Simulation summary

crystal & space group & system & method & remark & surface energy [J/m²] \\
\hline
YAgTe2(100) & P-42_1m, No. 113 & - & r2SCAN & - & 0.45 \\
Pb7In16TiO40(110) & Fmm2, No. 42 & - & r2SCAN & - & 1.24 \\
Ag2Ga2Se3S(001) & C2, No. 5 & - & r2SCAN & - & 0.39 \\
CaCoOSe(21-30) & P6_3mc, No. 186 & - & r²SCAN+rVV10 & - & 0.93 \\
Ga4SnBi2Te(102) & I-42m, No. 121 & - & r²SCAN+rVV10 & - & 0.58 \\
CaLaMgTaO6 & Pc & (10-1) surface & r2SCAN & - & 1.44 \\
Na3Y(CO3)3(010) & Ama2, No. 40 & - & r²SCAN+rVV10 & - & 0.76 \\
Nb4NiGa(310) & P4/mcc, No. 124 & no spin & r2SCAN & - & 2.65 \\
dimorphite (As4S3) & - & (120)-oriented surface & r²SCAN+rVV10 & - & 0.17 \\
Zr3TiSn4O12(021) & Pm, No. 6 & - & r2SCAN & may be polar & 1.34 \\
TiCo2Al5 & I4/mmm & (101) surface & r2SCAN & - & 2.14 \\
TiVC(100) & I-42d, No. 122 & - & r2SCAN & - & 2.84 \\
NdPd2Ge & Pnma & (100) surface & r2SCAN & - & 1.28 \\
Ra4HfO6(10-11) & R-3c, No. 167 & - & r2SCAN & perhaps lowered by a distortion & 0.82 \\
LuNi2Ge2(001) & I4/mmm, No. 139 & no spin & r2SCAN & - & 1.50 \\
SmNiZn2 & Cmcm & (010) surface, no spin & r2SCAN & - & 1.18 \\